Computed values

formula, space group, system, method, result
NbGaO2, R-3m, -, MACE-MPA-0 (machine-learned potential), bulk modulus 70 GPa
monoclinic W₂Zr₂N₃, "C2/m, no. 12", [100] axis strained uniaxially by -1.6%, HISS, electronic DOS in a window of about ±0.2 eV centered on the Fermi energy 0.166 states/eV per atom; energy difference ΔE with respect to the unstrained lattice 3.497 meV per atom; uniaxial stress σ (positive in tension) -5.910 GPa